[PBEsol] CoWF6 [R-3]: average nearest-neighbor distance ⟨d_NN⟩ = 1.953 angstrom
[r²SCAN] Mo1 Nb1 V2 [P4/mmm, no. 123], at the lattice parameters of V2NbFe: average nearest-neighbor distance ⟨d_NN⟩ = 2.631 angstrom, mean bond length between the Mo site and its 8 nearest neighbours = 2.613 angstrom
[PBEsol] AgInGa [Ima2], on the lattice of AgInSn: average nearest-neighbor distance ⟨d_NN⟩ = 2.902 angstrom, mean bond length between the Ga site and its 15 nearest neighbours = 3.359 angstrom
[r²SCAN] MgZn4S4Te [R3m], on the lattice of CdZn4S4Te: average nearest-neighbor distance ⟨d_NN⟩ = 2.394 angstrom, mean bond length between the Mg site and its 4 nearest neighbours = 2.453 angstrom
[r²SCAN] Au1 Ga2 La3 [P4/mmm, no. 123], under biaxial strain of -2.25% in the (001) plane, other dimensions fixed: average nearest-neighbor distance ⟨d_NN⟩ = 3.210 angstrom, distance from gallium to the closest atom in its first coordination shell = 3.197 angstrom, longest center-to-vertex distance in the Ga coordination polyhedron = 3.247 angstrom
[PBEsol] Mn2FeAl [P4/mmm], on the lattice of Mn2FeGa: average nearest-neighbor distance ⟨d_NN⟩ = 2.484 angstrom, mean bond length between the Al site and its 12 nearest neighbours = 2.556 angstrom
[r²SCAN] Ge1 In4 Sb2 Se1 [I-42m, no. 121], at the lattice parameters of In4GeSb2Te: average nearest-neighbor distance ⟨d_NN⟩ = 2.741 angstrom, mean bond length between the Se site and its 4 nearest neighbours = 2.849 angstrom
[r²SCAN] Be1 Ga2 N4 Si1 [I-42m, no. 121], at the lattice parameters of BeAl2SiN4: average nearest-neighbor distance ⟨d_NN⟩ = 1.786 angstrom, mean bond length between the Ga site and its 4 nearest neighbours = 1.901 angstrom
[r²SCAN] Mo1 O12 Y6 [R-3, no. 148], +4.5% [11-20]/[1-100] shear strain: average nearest-neighbor distance ⟨d_NN⟩ = 2.092 angstrom, distance from oxygen to the closest atom in its first coordination shell = 1.918 angstrom, longest center-to-vertex distance in the O coordination polyhedron = 2.290 angstrom
[r²SCAN] Ag1 Cu2 Pd3 [P-3m1, no. 164], +2.4% [11-20]/[0001] shear strain: average nearest-neighbor distance ⟨d_NN⟩ = 2.614 angstrom, distance from copper to the closest atom in its first coordination shell = 2.584 angstrom, longest center-to-vertex distance in the Cu coordination polyhedron = 2.754 angstrom
[r²SCAN] Al1 Ga3 N4 [I-42m, no. 121], under biaxial strain of +2.4% in the (001) plane, other dimensions fixed: average nearest-neighbor distance ⟨d_NN⟩ = 1.942 angstrom, distance from nitrogen to the closest atom in its first coordination shell = 1.917 angstrom, longest center-to-vertex distance in the N coordination polyhedron = 1.987 angstrom
[PBEsol] LaEuPo2 [P4/mmm], +1.5% shear strain between [001] and [100]: average nearest-neighbor distance ⟨d_NN⟩ = 3.269 angstrom, distance from europium to the closest atom in its first coordination shell = 3.269 angstrom, longest center-to-vertex distance in the Eu coordination polyhedron = 3.271 angstrom
[r²SCAN] Al1 As1 In3 P3 [R3m, no. 160], at the lattice parameters of In3AlP3Sb: average nearest-neighbor distance ⟨d_NN⟩ = 2.517 angstrom, mean bond length between the As site and its 4 nearest neighbours = 2.622 angstrom
[r²SCAN] Ta5 V1 [P4/mmm, no. 123], uniaxially strained by +3% along [110], zero transverse strain: average nearest-neighbor distance ⟨d_NN⟩ = 2.803 angstrom, distance from tantalum to the closest atom in its first coordination shell = 2.757 angstrom, longest center-to-vertex distance in the Ta coordination polyhedron = 3.382 angstrom
[r²SCAN] Cs2 K1 Rb1 Se2 [P-4m2, no. 115], at the lattice parameters of Cs2KRbTe2: average nearest-neighbor distance ⟨d_NN⟩ = 3.764 angstrom, mean bond length between the Se site and its 8 nearest neighbours = 3.770 angstrom
[r²SCAN] Hg1 S1 Se1 Zn1 [R3m, no. 160], under biaxial strain of -1.5% in the (0001) plane, other dimensions fixed: average nearest-neighbor distance ⟨d_NN⟩ = 2.446 angstrom, distance from mercury to the closest atom in its first coordination shell = 2.484 angstrom, longest center-to-vertex distance in the Hg coordination polyhedron = 2.612 angstrom
[r²SCAN] N5 Nb4 Ta1 [Amm2, no. 38], at the lattice parameters of TaW4N5: average nearest-neighbor distance ⟨d_NN⟩ = 2.190 angstrom, mean bond length between the Nb site and its 6 nearest neighbours = 2.201 angstrom
[r²SCAN] Ag3 La1 Si2 [Cmmm, no. 65], at the lattice parameters of LaAg3Al2: average nearest-neighbor distance ⟨d_NN⟩ = 2.823 angstrom, mean bond length between the Si site and its 8 nearest neighbours = 2.757 angstrom
[PBEsol] Co3 Mg1 Mn6 O16 [P3m1, no. 156] (remark: not the ground state): average nearest-neighbor distance ⟨d_NN⟩ = 1.884 angstrom, mean bond length at the Mg site for 4-fold coordination = 2.048 angstrom
[HSE06] Cd2 Hg1 Te3 [Pmn21, no. 31], at the lattice parameters of PbCd2Te3: average nearest-neighbor distance ⟨d_NN⟩ = 2.794 angstrom, mean bond length between the Hg site and its 4 nearest neighbours = 3.055 angstrom
[r²SCAN] N1 P1 Y10 [P2/m, no. 10], under biaxial strain of +3% in the (001) plane, other dimensions fixed: average nearest-neighbor distance ⟨d_NN⟩ = 3.074 angstrom, distance from yttrium to the closest atom in its first coordination shell = 2.465 angstrom, longest center-to-vertex distance in the Y coordination polyhedron = 3.958 angstrom
[PBEsol] AuZn [Pmma], on the lattice of AuAg: average nearest-neighbor distance ⟨d_NN⟩ = 2.813 angstrom, mean bond length between the Zn site and its 12 nearest neighbours = 2.881 angstrom
[r²SCAN] Ag2AuSn2 [P3m1], on the lattice of Pd2AuSn2: average nearest-neighbor distance ⟨d_NN⟩ = 2.689 angstrom, mean bond length between the Ag site and its 11 nearest neighbours = 2.914 angstrom
[r²SCAN] Au1 Ir2 [I4/mmm, no. 139], at the lattice parameters of Ir2Pt: average nearest-neighbor distance ⟨d_NN⟩ = 2.644 angstrom, mean bond length between the Au site and its 12 nearest neighbours = 2.794 angstrom
[r²SCAN] La3 P2 Se1 [Immm, no. 71], at the lattice parameters of La3P2S: average nearest-neighbor distance ⟨d_NN⟩ = 2.966 angstrom, mean bond length between the Se site and its 6 nearest neighbours = 3.052 angstrom
[r²SCAN] 2H-ScCuO2 [P63/mmc], +3.38% shear strain between [0001] and [11-20]: average nearest-neighbor distance ⟨d_NN⟩ = 1.902 angstrom, distance from scandium to the closest atom in its first coordination shell = 2.122 angstrom, longest center-to-vertex distance in the Sc coordination polyhedron = 2.124 angstrom
[r²SCAN] sinoite (Si2N2O), under biaxial strain of +4.5% in the (001) plane, other dimensions fixed: average nearest-neighbor distance ⟨d_NN⟩ = 1.697 angstrom, distance from silicon to the closest atom in its first coordination shell = 1.665 angstrom, longest center-to-vertex distance in the Si coordination polyhedron = 1.778 angstrom
[r²SCAN] B11 TiAg [P4/nmm, no. 129], +1.2% [100]/[001] shear strain: average nearest-neighbor distance ⟨d_NN⟩ = 2.841 angstrom, distance from silver to the closest atom in its first coordination shell = 2.900 angstrom, longest center-to-vertex distance in the Ag coordination polyhedron = 2.943 angstrom
[HSE06] Cd2 Se3 Te1 Zn2 [Pm, no. 6], +4.5% [001]/[010] shear strain: average nearest-neighbor distance ⟨d_NN⟩ = 2.536 angstrom, distance from zinc to the closest atom in its first coordination shell = 2.466 angstrom, longest center-to-vertex distance in the Zn coordination polyhedron = 2.689 angstrom
[r²SCAN] Hf2 Mo1 Ni1 [P4/mmm, no. 123], at the lattice parameters of Hf2MoPd: average nearest-neighbor distance ⟨d_NN⟩ = 2.863 angstrom, mean bond length between the Ni site and its 14 nearest neighbours = 3.054 angstrom
[HSE06] C7 Ge5 Ti2 [R3m, no. 160], at the lattice parameters of Ti2Si5C7: average nearest-neighbor distance ⟨d_NN⟩ = 1.919 angstrom, mean bond length between the Ge site and its 4 nearest neighbours = 1.918 angstrom
[r²SCAN] S1 Se3 Sn6 Te2 [Pmm2, no. 25], at the lattice parameters of Pb6SSe3Te2: average nearest-neighbor distance ⟨d_NN⟩ = 2.897 angstrom, mean bond length between the Sn site and its 6 nearest neighbours = 3.152 angstrom